DFT results

cubic ruthenium monoaluminide in Pm-3m, C–C interstitial–interstitial complex, CsCl structure, 108-atom host supercell by DFT-r2SCAN (remark: not checked against measurements) -> Eb of the most stable configuration found (Eb > 0 for attraction) -0.052 eV
rutile germanium oxide, Li_Ge center by DD-RSH-CAM -> emission FWHM at room temperature for electron capture in charge state -2 0.80 eV